Calculated properties

crystal & symmetry & functional & result \\
\hline
tetragonal Hf₉Ni₁₁ & I4/m & r2SCAN & enthalpy of formation -0.42 eV/atom \\
SrDy2O4 & Pnma & r2SCAN & ΔE(VB1–VB2) 0.00 eV \\